Simulation summary

compound, space group, system, method, remark, result
HfSiO4, I41/amd, vacancy of Hf next to interstitial H, r²SCAN, the host may rearrange around v_Hf–H_i(+2); the host may rearrange around v_Hf(+1), "binding energy of the complex (V_Hf• + H_i• → (V_Hf-H_i)••, energy cost of separating the pair) 1.51 eV"
intermetallic Y2NbRu2, "Immm, #71", "(011)-oriented surface, top layer Y, then Ru", r²SCAN, -, work function 3.5 eV
ordered ZnSe0.2S0.8, "I-4m2, #119", self-trapped hole (STH), r²SCAN, no self-trapped carrier was found, self-trapping energy 0.00 eV
disilicon dinitride oxide (Si2N2O), "Cmc21, #36", H_i–V_Si, HSE06, the host may rearrange around v_Si–H_i(0); v_Si–H_i(0) may not be converged; v_Si can rearrange into a lower defect, "binding energy of the complex (neutral pair from neutral constituents, energy cost of separating the pair) 4.61 eV"
Tb3WO9B, "P63, #173", O_i center, r2SCAN with HSE06 band edges, 4f levels left out, (2+/1+) level relative to the valence band maximum 0.63 eV; (2+/1+) level's depth below the conduction band minimum 4.23 eV; (1+/0) level relative to the valence band maximum 1.13 eV; (1+/0) level's depth below the conduction band minimum 3.73 eV; (0/2-) level relative to the valence band maximum 2.92 eV; (0/2-) level's depth below the conduction band minimum 1.94 eV
Zn3BeSe4, P-43m, "Se vacancy, in the growth that favours it most", r2SCAN with HSE06 band edges, -, midgap formation energy 2.04 eV
RbGdSe2, R-3m, "(0001) surface, ending in half a plane of Rb over Se", r2SCAN+rVV10, -, outward relaxation of surface Rb atoms relative to the slab center -0.31 Å
C3H12NNaO8P2, "P-1, #2", "(101)-oriented surface, top layer 2 H (out of H2O), then O, Na, H2O, H, O (out of H2O) and H, from the bulk band edges", HSE06, -, E_vac − E_VBM 6.7 eV
CdBeS2, I-42d, interstitial Be, DD-RSH-CAM, further charges may be stable, (2+/0) level relative to the valence band maximum 3.09 eV; (2+/0) level's depth below the conduction band minimum 0.97 eV
selenium monosulfide (SeS), "Fddd, #70", "(133)-oriented surface, top layer SeS, then SeS and SeS, from the bulk band edges", r2SCAN+rVV10, -, electron affinity 3.9 eV
intermetallic Co2TaGa, "Fm-3m, #225", "(100)-oriented surface, top layer 2 Co, then TaGa and, on the other side, top layer TaGa, then 2 Co", r²SCAN, -, surface energy γ̄ (mean of top and bottom surfaces) 3.01 J/m²; average tensile surface stress (τ11 + τ22)/2 4.1 N/m
C20H22CdN8O6, "P-1, #2", "(012)-oriented surface, top layer H (out of CH), then H (out of CNH), C (out of C2N), H (out of CH), H, N (out of O2NH), H, C (out of CH), C, H (out of CH), H, O2H (out of O2NH), H, C (out of CH), CN (out of C2N), CN (out of CNH), CO, C, NH, C (out of CH) and CdC2H2, from the bulk band edges", HSE06, -, E_vac − E_VBM 5.4 eV
Ca2Ni4ZnP3 (calcium nickel zinc phosphide), "P-4m2, #115", "(001)-oriented surface, top layer half a plane of Ni, then Ca and, on the other side, top layer half a plane of Ni, then ZnP", r²SCAN, -, surface energy γ̄ (mean of top and bottom surfaces) 1.31 J/m²; average tensile surface stress (τ11 + τ22)/2 0.7 N/m
Sn0.738Ti0.262O2, P42/mnm, random alloy, r²SCAN, -, heat of mixing 20.2 meV per atom; interaction parameter Ω 0.313 eV per shared site; density 6.27 g/cm3; departure of the cell volume from Vegard's law (positive if larger) 0.3 %
lithium hexahydridoplatinate(IV) (Li2PtH6), "Fm-3m, #225", Mg_Li center, r2SCAN with HSE06 band edges, -, (1+/0) level relative to the valence band maximum 3.86 eV; (1+/0) level's depth below the conduction band minimum 0.03 eV
quadruple perovskite YCu3Fe4O12, Im-3, "(211) surface, ending in O over CuFe (out of YCuFe2O2), O, O, O and Cu2Fe2O2, from the bulk band edges", r2SCAN+U, -, E_vac − E_VBM 6.6 eV